First-principles data

Within r2SCAN, Ca4O3F2 (C2/m, No. 12) (300 K) is found to have an intragrain lattice thermal conductivity along a for a grain size of 100 nm of 4.6 W m⁻¹ K⁻¹, a κL ∥ b (within one 100 nm grain) of 8.1 W m⁻¹ K⁻¹ and a c-axis lattice thermal conductivity of a single 100 nm grain of 4.6 W m⁻¹ K⁻¹.
Within r2SCAN, Cu2Al2Se3S (C2) is found to have a hull distance of 4 meV/atom, an atomization energy per atom of 3.99 eV/atom and a density ρ of 4.50 g/cc.
Within r²SCAN+SOC, valence-band holes in Cd2Sn2AsP3 (C2, No. 5) (remark: The undoped crystal's own electrons and holes change the coefficient by 10 μV/K or more up to 10¹⁸ per cm³ at 900 K, and the second set's often at heavier doping and lower temperature too. Those values hang on the gap, and on giving electrons and holes the same relaxation time. r2SCAN usually makes a gap too narrow. HSE06 gives these bands a gap of 0.99 eV) is found to have a maximum power factor divided by relaxation time at 300 K with a Seebeck coefficient magnitude of at least 100 μV/K of 9.5 ×10¹⁰ W/(m K² s).
Within r2SCAN, Al(OH)3 (P212121) is found to have a u_rms(Al) along a at 298 K of 0.062 Å, an rms vibrational amplitude of Al in the b direction at 298 K of 0.060 Å, a √⟨u_c²⟩ of Al at 298 K of 0.060 Å, a u_rms(O) along a at 298 K of 0.072 Å, an rms vibrational amplitude of O in the b direction at 298 K of 0.073 Å and a √⟨u_c²⟩ of O at 298 K of 0.071 Å.